Calculated properties

formula; space group; theory; remark; result
TlScS2; P63/mmc; HSE06 + spin-orbit coupling; -; S_undoped(900 K) with DOS scattering 710 uV/K
Zn5TeSe4; R3m; HSE06 + spin-orbit coupling; -; "S_undoped(600 K) with DOS scattering -908 uV/K; S_undoped(900 K) with DOS scattering -618 uV/K"
orthorhombic Ba3SrGe2; Ibam; r²SCAN + spin-orbit coupling; The undoped crystal's own electrons and holes change the coefficient by 10 μV/K or more up to 10¹⁹ per cm³ at 300 K, up to 10¹⁹ at 600 K and up to 10²⁰ at 900 K, and the second set's often at heavier doping and lower temperature too. Those values, of which some even have their sign reversed, hang on the gap, and on giving electrons and holes the same relaxation time. r2SCAN usually makes a gap too narrow. HSE06 gives these bands a gap of 0.24 eV; "S_undoped(300 K) with DOS scattering -169 uV/K; S_undoped(600 K) with DOS scattering -108 uV/K; S_undoped(900 K) with DOS scattering -76 uV/K"
trigonal Ca3Te2S; P-3m1; r²SCAN + spin-orbit coupling; -; S_undoped(900 K) with DOS scattering 199 uV/K
EuGe2-type CaSi2; -; r²SCAN + spin-orbit coupling; The undoped crystal's own electrons and holes change the coefficient by 10 μV/K or more up to 10²¹ per cm³ at 300 K, up to 10²¹ at 600 K and up to 10²¹ at 900 K, and the second set's often at heavier doping and lower temperature too. Those values, of which some even have their sign reversed, hang on the overlap, and on giving electrons and holes the same relaxation time. r2SCAN can close a real gap; "S_undoped(300 K) with DOS scattering -5 uV/K; S_undoped(600 K) with DOS scattering -10 uV/K; S_undoped(900 K) with DOS scattering -14 uV/K"
orthorhombic AuAsTe; Pca2_1; HSE06 + spin-orbit coupling; -; "S_undoped(600 K) with DOS scattering -493 uV/K; S_undoped(900 K) with DOS scattering -342 uV/K"
orthorhombic Ca3CrN4; Pnma; r²SCAN + spin-orbit coupling; -; S_undoped(900 K) with DOS scattering -167 uV/K
rhombohedral GaAlP2; R3m; r²SCAN + spin-orbit coupling; -; S_undoped(900 K) with DOS scattering -447 uV/K
δ-Y2S3; -; r²SCAN + spin-orbit coupling; -; S_undoped(900 K) with DOS scattering -503 uV/K
BaRh2Si9; C2/c; HSE06 + spin-orbit coupling; -; "S_undoped(300 K) with DOS scattering 252 uV/K; S_undoped(600 K) with DOS scattering 14 uV/K; S_undoped(900 K) with DOS scattering -64 uV/K"
rhombohedral AlGeTe; R-3m; r²SCAN + spin-orbit coupling; The undoped crystal's own electrons and holes change the coefficient by 10 μV/K or more up to 10¹⁸ per cm³ at 900 K, and the second set's often at heavier doping and lower temperature too. Those values hang on the gap, and on giving electrons and holes the same relaxation time. r2SCAN usually makes a gap too narrow. HSE06 gives these bands a gap of 1.20 eV; "S_undoped(600 K) with DOS scattering -647 uV/K; S_undoped(900 K) with DOS scattering -376 uV/K"
tetragonal Ga4GeSb2Se; I-42m; HSE06 + spin-orbit coupling; -; "S_undoped(300 K) with DOS scattering -865 uV/K; S_undoped(600 K) with DOS scattering -453 uV/K; S_undoped(900 K) with DOS scattering -322 uV/K"